Compound; Space group; Case; Theory; E(ε) − E(0) [meV atom⁻¹]; Uniaxial stress (tension positive) [GPa]
Ni4 Pt1; No. 87; -4.5% [110] uniaxial strain, lateral dimensions fixed; SevenNet-0 (machine-learned potential); 26.34; -16.89